| formula | system | theory | remark | result |
|---|---|---|---|---|
| near-interface Al-O bond (regular, non-defective) in the Al₂O₃/In₀.₅Ga₀.₅As(110) stack | 1.8 Å into the amorphous Al2O3 from interface 1, the upper (110) face of In0.5Ga0.5As against Al2O3, total charge 0, reaction: Al-O + H2 → Al-H + H-O | r2SCAN + transition-state theory with a kT/h prefactor | one path at one site in one model; may include a change elsewhere in the stack; not checked against measurements | log10 of the zero-point-corrected forward rate per second (at 125 °C) 2.3; log10 of the zero-point-corrected forward rate per second (at 400 °C) 6.9 |
| O vacancy near the interface of amorphous SiO₂ on one-layer MoS₂ | 8.0 Å into the amorphous SiO2 from interface 1, total charge 0, reaction: Si-Si + H2O → Si-OH + H-Si | HSE06+D3(BJ) + transition-state theory with a kT/h prefactor | one path at one site in one model; may include a change elsewhere in the stack; not checked against measurements | log10 of the zero-point-corrected forward rate per second (at 125 °C) 2.0; log10 of the zero-point-corrected forward rate per second (at 400 °C) 6.7; log10 of the zero-point-corrected reverse rate per second (at 125 °C) -24.7; log10 of the zero-point-corrected reverse rate per second (at 400 °C) -9.1 |
| a Si dangling bond (backed by three O) near the interface of SiO2 on Si0.5Ge0.5(001) strained to Si | 3.6 Å into the amorphous SiO2 from interface 2, total charge 0, reaction: Si-H + H′2 → Si-H′ + HH′ | HSE06 + transition-state theory with a kT/h prefactor | one path at one site in one model; an end point may not be fully relaxed; this method missed its lab check | log10 of the zero-point-corrected forward rate per second (at 125 °C) -16.5; log10 of the zero-point-corrected forward rate per second (at 400 °C) -4.3; log10 of the zero-point-corrected reverse rate per second (at 125 °C) -20.4; log10 of the zero-point-corrected reverse rate per second (at 400 °C) -6.5 |
| native O atom near the interface of GeO₂ on Ge(001) | 0.8 Å into the Ge from interface 2, total charge +1, reaction: H in a bond of the channel → H on the interface's O | HSE06 + transition-state theory with a kT/h prefactor | one path at one site in one model; the bonds that change differ from those named; not checked against measurements | log10 of the zero-point-corrected forward rate per second (at 125 °C) -1.9; log10 of the zero-point-corrected forward rate per second (at 400 °C) 4.4; log10 of the zero-point-corrected reverse rate per second (at 125 °C) -13.3; log10 of the zero-point-corrected reverse rate per second (at 400 °C) -2.4 |